First-principles data

compound, case, method, remark, result
OSG (SiCOH) with a Si-CH2-Si to Si-O-Si ratio of 1:3 (Si32C16O48H32 cell), "one Ar atom, at the limiting constriction of one cell, ringed by 10 Si, 3 C and 7 O atoms, centre 1.68 Å from the nearest atom of the unperturbed matrix, nearest contact Ar–H at 2.31 Å", transition-state theory on r2SCAN+rVV10, not checked against measurements; the glass is a bond-switching model; uncertain by an order of magnitude or more; a real film may be far more permeable, "log10 of the permeability in mol/(m s Pa) (that cell's, dilute gas, 200 °C) -25.8; log10 of the permeability in mol/(m s Pa) (that cell's, dilute gas, 400 °C) -22.3"
amorphous-phase Si4O5N2, one N2 molecule, transition-state theory on r2SCAN+rVV10, not checked against measurements; a learned potential made the glass; uncertain by an order of magnitude or more; a real film may be far more permeable, "log10 of the permeability in mol/(m s Pa) (dilute gas, 25 °C, median over 5 cells) -45.1; log10 of the permeability in mol/(m s Pa) (dilute gas, 200 °C, median over 5 cells) -34.0; log10 of the permeability in mol/(m s Pa) (dilute gas, 400 °C, median over 5 cells) -28.4; log10 of the permeability in mol/(m s Pa) (dilute gas, 900 °C, median over 5 cells) -22.5"
"H-containing amorphous SiOCN (11 at.% H, simulated as Si40O40N18C10H14)", one CO2 molecule, transition-state theory on rev-vdW-DF2 on r2SCAN+rVV10 geometries, "not checked against measurements; the glass is a bond-switching model; for the intact gas, which may also react with the glass; uncertain by an order of magnitude or more; a real film may be far more permeable", "log10 of the permeability in mol/(m s Pa) (dilute gas, 200 °C, median over 5 cells) -24.4; log10 of the permeability in mol/(m s Pa) (dilute gas, 400 °C, median over 5 cells) -21.7"
"amorphous SiO2 of ordinary density, built by bond switching", "one H2O molecule, at one cell's bottleneck, in a ring of 8 Si and 8 O atoms, centred 2.4 Å from the nearest atom of the undisturbed glass, closest contact H to O 1.85 Å", transition-state theory on r2SCAN+rVV10, not checked against measurements; the glass is a bond-switching model; uncertain by an order of magnitude or more; a real film may be far more permeable, "log10 of the permeability in mol/(m s Pa) (that cell's, dilute gas, 200 °C) -15.8; log10 of the permeability in mol/(m s Pa) (that cell's, dilute gas, 400 °C) -15.6; log10 of the permeability in mol/(m s Pa) (that cell's, dilute gas, 900 °C) -15.2"
amorphous SiO2 with one OH group per six Si atoms (Si36O75H6 model), "one He atom, in a ring of 7 Si and 7 O atoms at the bottleneck of a single cell, with a closest contact of 2.07 Å (He–H), centered 1.98 Å from the nearest atom in the unperturbed amorphous structure", transition-state theory on r2SCAN+rVV10, not checked against measurements; the glass is a bond-switching model; uncertain by an order of magnitude or more; a real film may be far more permeable, "log10 of the permeability in mol/(m s Pa) (that cell's, dilute gas, 25 °C) -18.5; log10 of the permeability in mol/(m s Pa) (that cell's, dilute gas, 200 °C) -16.5; log10 of the permeability in mol/(m s Pa) (that cell's, dilute gas, 400 °C) -15.5"
borophosphosilicate glass with a 3:2:14 molar ratio of boron to phosphorus to silicon (model composition Si28B6P4O75), "one HCl molecule, at the bottleneck in one glass model, encircled by 8 Si, 2 B, 1 P and 11 O atoms, centred 1.31 Å from the closest atom of the undistorted host, tightest contact 2.19 Å from guest H to host O", transition-state theory on r2SCAN+rVV10, "not checked against measurements; the glass is a bond-switching model; may hold only below about 10^4 Pa; for the intact gas, which may also react with the glass; uncertain by an order of magnitude or more; a real film may be far more permeable", "log10 of the permeability in mol/(m s Pa) (that cell's, dilute gas, 25 °C) -37.0"
methylated silica glass (SiCOH) with three Si atoms per methyl group (simulation cell Si30C10O55H30), one He atom, transition-state theory on r2SCAN+rVV10, "not checked against measurements; the glass is a bond-switching model; uncertain by an order of magnitude or more; a real film may be far more permeable; in some cells the top is approximate, as no saddle converged, or what the saddle joins is unconfirmed", "log10 of the permeability in mol/(m s Pa) (dilute gas, 25 °C, median over 5 cells) -14.9; log10 of the permeability in mol/(m s Pa) (dilute gas, 200 °C, median over 5 cells) -14.1; log10 of the permeability in mol/(m s Pa) (dilute gas, 400 °C, median over 5 cells) -13.6"
amorphous-phase Al2O3, one H2 molecule, transition-state theory on r2SCAN+rVV10, not checked against measurements; a learned potential made the glass; uncertain by an order of magnitude or more; a real film may be far more permeable, "log10 of the permeability in mol/(m s Pa) (dilute gas, 25 °C, median over 5 cells) -50.8; log10 of the permeability in mol/(m s Pa) (dilute gas, 200 °C, median over 5 cells) -37.1; log10 of the permeability in mol/(m s Pa) (dilute gas, 400 °C, median over 5 cells) -30.2"
amorphous carbon hydrogenated to 36 at.% H (model composition C96H54), "one He atom, single-cell bottleneck, center-to-nearest-atom distance 1.68 Å in the pristine glass, closest approach 1.77 Å between He and H", transition-state theory on r2SCAN+rVV10, not checked against measurements; the glass is a bond-switching model; uncertain by an order of magnitude or more; a real film may be far more permeable, "log10 of the permeability in mol/(m s Pa) (that cell's, dilute gas, 25 °C) -21.6; log10 of the permeability in mol/(m s Pa) (that cell's, dilute gas, 200 °C) -18.5; log10 of the permeability in mol/(m s Pa) (that cell's, dilute gas, 400 °C) -17.0"
hydrogenated amorphous silicon carbonitride (SiCN:H) with 39% H (modelled as Si36N22C28H54), "one HCl molecule, at one cell's bottleneck, in a ring of 13 Si, 10 C and 3 N atoms, centred 1.73 Å from the nearest atom of the undisturbed glass, closest contact H to H 1.98 Å", transition-state theory on r2SCAN+rVV10, "not checked against measurements; the glass is a bond-switching model; may hold only below about 10^4 Pa; for the intact gas, which may also react with the glass; uncertain by an order of magnitude or more; a real film may be far more permeable", "log10 of the permeability in mol/(m s Pa) (that cell's, dilute gas, 25 °C) -27.4"
amorphous SiBCN with 8% H (modelled as Si28B24N54C8H10), "one Ar atom, at one cell's bottleneck, in a ring of 4 Si, 4 B, 2 C and 6 N atoms, centred 1.71 Å from the nearest atom of the undisturbed glass, closest contact Ar to H 2.22 Å", transition-state theory on r2SCAN+rVV10, not checked against measurements; the glass is a bond-switching model; uncertain by an order of magnitude or more; a real film may be far more permeable, "log10 of the permeability in mol/(m s Pa) (that cell's, dilute gas, 200 °C) -29.4; log10 of the permeability in mol/(m s Pa) (that cell's, dilute gas, 400 °C) -24.8"
amorphous-phase Si2N2O, "one N2 molecule, at one cell's bottleneck, in a ring of 6 Si, 5 N and 1 O atoms, centred 1.83 Å from the nearest atom of the undisturbed glass, closest contact N to N 2.33 Å", transition-state theory on r2SCAN+rVV10, "not checked against measurements; a learned potential made the glass; for the intact gas, which may also react with the glass; uncertain by an order of magnitude or more; a real film may be far more permeable", "log10 of the permeability in mol/(m s Pa) (that cell's, dilute gas, 25 °C) -82.1; log10 of the permeability in mol/(m s Pa) (that cell's, dilute gas, 200 °C) -57.6; log10 of the permeability in mol/(m s Pa) (that cell's, dilute gas, 400 °C) -45.1; log10 of the permeability in mol/(m s Pa) (that cell's, dilute gas, 900 °C) -32.4"
a-SiC:H with 42 at.% H (modeled as Si40C44H60), "one H2 molecule, at the bottleneck of one simulation cell, centered 1.23 Å from the nearest atom of the unperturbed glass, shortest guest–host contact H···H 1.76 Å", transition-state theory on r2SCAN+rVV10, not checked against measurements; the glass is a bond-switching model; uncertain by an order of magnitude or more; a real film may be far more permeable, "log10 of the permeability in mol/(m s Pa) (that cell's, dilute gas, 25 °C) -20.3; log10 of the permeability in mol/(m s Pa) (that cell's, dilute gas, 200 °C) -17.6; log10 of the permeability in mol/(m s Pa) (that cell's, dilute gas, 400 °C) -16.2"
amorphous-phase ZrO2, one Kr atom, transition-state theory on r2SCAN+rVV10, "not checked against measurements; a learned potential made the glass; may be too low, as a cell with no path isn't counted; uncertain by an order of magnitude or more; a real film may be far more permeable; in some cells a lower path may be missing, or one of the path's saddles is unconfirmed, so the barrier may be too low", "log10 of the permeability in mol/(m s Pa) (dilute gas, 25 °C, median over 4 cells) -120.0; log10 of the permeability in mol/(m s Pa) (dilute gas, 200 °C, median over 4 cells) -81.0; log10 of the permeability in mol/(m s Pa) (dilute gas, 400 °C, median over 4 cells) -61.3"
porous organosilica glass (SiCOH) with Me/Si = 2/3 (simulation cell: Si27C18O45H54), one Cl2 molecule, transition-state theory on rev-vdW-DF2 on r2SCAN+rVV10 geometries, "not checked against measurements; the glass is a bond-switching model; for the intact gas, which may also react with the glass; uncertain by an order of magnitude or more; a real film may be far more permeable; in some cells what the saddle joins is unconfirmed, or one of the path's saddles is unconfirmed, so the barrier may be too low, or the top is approximate, as no saddle converged, or a lower path may be missing, or the barrier is only a lower bound for its path", "log10 of the permeability in mol/(m s Pa) (dilute gas, 200 °C, median over 5 cells) -12.3; log10 of the permeability in mol/(m s Pa) (dilute gas, 400 °C, median over 5 cells) -12.8"
phosphosilicate glass with one P to eight Si (modelled as Si32P4O74), one Xe atom, transition-state theory on PBE0-D3(BJ) on r2SCAN+rVV10 geometries, "not checked against measurements; the glass is a bond-switching model; uncertain by an order of magnitude or more; a real film may be far more permeable; in some cells the gas only turns or shifts at the saddle, or counted from a lower form of the glass", "log10 of the permeability in mol/(m s Pa) (dilute gas, 25 °C, median over 5 cells) -52.6; log10 of the permeability in mol/(m s Pa) (dilute gas, 200 °C, median over 5 cells) -38.5; log10 of the permeability in mol/(m s Pa) (dilute gas, 400 °C, median over 5 cells) -31.4; log10 of the permeability in mol/(m s Pa) (dilute gas, 900 °C, median over 5 cells) -24.1"
hydrogenated amorphous Si network (H12Si108) in which 10% of the atoms are H, one HF molecule, transition-state theory on rev-vdW-DF2 on r2SCAN+rVV10 geometries, "not checked against measurements; a learned potential made the glass; for the intact gas, which may also react with the glass; uncertain by an order of magnitude or more; a real film may be far more permeable; in some cells a lower path may be missing, or another electronic state may be lower, or one of the path's saddles is unconfirmed, so the barrier may be too low", "log10 of the permeability in mol/(m s Pa) (dilute gas, 25 °C, median over 5 cells) -50.9; log10 of the permeability in mol/(m s Pa) (dilute gas, 200 °C, median over 5 cells) -37.5; log10 of the permeability in mol/(m s Pa) (dilute gas, 400 °C, median over 5 cells) -30.6"
"hydrogenated silicon nitride glass (SiN:H, H atomic fraction 20%) represented by Si44N62H26", one NO molecule, transition-state theory on r2SCAN on r2SCAN+rVV10 geometries, "not checked against measurements; the glass is a bond-switching model; the search can miss sites where the gas takes an electron or reacts; for the intact gas, which may also react with the glass; uncertain by an order of magnitude or more; a real film may be far more permeable; in some cells the gas is partly an ion, which semilocal DFT favours, or the gas reacts beyond the saddle, or some of the gas's spin passes to the glass", "log10 of the permeability in mol/(m s Pa) (dilute gas, 25 °C, median over 5 cells) -53.4; log10 of the permeability in mol/(m s Pa) (dilute gas, 200 °C, median over 5 cells) -39.6; log10 of the permeability in mol/(m s Pa) (dilute gas, 400 °C, median over 5 cells) -32.6"
organosilicate glass (SiCOH) with one methyl group to each Si (modelled as Si22C22O33H66), one Ne atom, transition-state theory on PBE0-D3(BJ) on r2SCAN+rVV10 geometries, "not checked against measurements; the glass is a bond-switching model; uncertain by an order of magnitude or more; a real film may be far more permeable; in some cells the gas only turns or shifts at the saddle, or what the saddle joins is unconfirmed, or the barrier is only a lower bound for its path, or one of the path's saddles is unconfirmed, so the barrier may be too low", "log10 of the permeability in mol/(m s Pa) (dilute gas, 25 °C, median over 5 cells) -17.1; log10 of the permeability in mol/(m s Pa) (dilute gas, 200 °C, median over 5 cells) -15.6; log10 of the permeability in mol/(m s Pa) (dilute gas, 400 °C, median over 5 cells) -14.9"
"silicon-rich a-SiN:H ([H] = 13 at.%, cell composition Si52N56H16)", one H2O molecule, transition-state theory on PBE0-D3(BJ) on r2SCAN+rVV10 geometries, "not checked against measurements; the glass is a bond-switching model; may hold only below about 10^4 Pa; for the intact gas, which may also react with the glass; may be too low, as a cell with no path isn't counted; uncertain by an order of magnitude or more; a real film may be far more permeable", "log10 of the permeability in mol/(m s Pa) (dilute gas, 25 °C, median from one cell) -87.7"
amorphous-phase Si3N4, one Kr atom, transition-state theory on r2SCAN+rVV10, not checked against measurements; a learned potential made the glass; uncertain by an order of magnitude or more; a real film may be far more permeable; in some cells a lower path may be missing, "log10 of the permeability in mol/(m s Pa) (dilute gas, 25 °C, median over 5 cells) -167.6; log10 of the permeability in mol/(m s Pa) (dilute gas, 200 °C, median over 5 cells) -111.1; log10 of the permeability in mol/(m s Pa) (dilute gas, 400 °C, median over 5 cells) -82.5; log10 of the permeability in mol/(m s Pa) (dilute gas, 900 °C, median over 5 cells) -53.7"
hydrogen-free a-SiOC containing 9 at.% carbon (Si42C10O64 cell), one H2 molecule, transition-state theory on r2SCAN+rVV10, not checked against measurements; the glass is a bond-switching model; uncertain by an order of magnitude or more; a real film may be far more permeable, "log10 of the permeability in mol/(m s Pa) (dilute gas, 25 °C, median over 5 cells) -16.9; log10 of the permeability in mol/(m s Pa) (dilute gas, 200 °C, median over 5 cells) -15.5; log10 of the permeability in mol/(m s Pa) (dilute gas, 400 °C, median over 5 cells) -14.8; log10 of the permeability in mol/(m s Pa) (dilute gas, 900 °C, median over 5 cells) -13.9"
amorphous-phase TiO2, "one Ne atom, passing through a ring of 5 Ti and 5 O at one periodic cell's bottleneck, centred 1.64 Å from the nearest atom of the undisturbed structure, closest contact 2.23 Å between Ne of the gas and O of the glass", transition-state theory on r2SCAN+rVV10, not checked against measurements; a learned potential made the glass; uncertain by an order of magnitude or more; a real film may be far more permeable, "log10 of the permeability in mol/(m s Pa) (that cell's, dilute gas, 25 °C) -40.8; log10 of the permeability in mol/(m s Pa) (that cell's, dilute gas, 200 °C) -30.9; log10 of the permeability in mol/(m s Pa) (that cell's, dilute gas, 400 °C) -25.9"
amorphous silicon oxyfluoride (SiOF) whose F atomic fraction is 7% (represented by Si36F8O68), "one NH3 molecule, one cell's bottleneck, 10 Si/10 O ring, center 1.72 Å from nearest undisplaced glass atom, min. contact N–Si 2.00 Å", transition-state theory on r2SCAN+rVV10, not checked against measurements; the glass is a bond-switching model; may hold only below about 10^5 Pa; uncertain by an order of magnitude or more; a real film may be far more permeable, "log10 of the permeability in mol/(m s Pa) (that cell's, dilute gas, 25 °C) -21.6"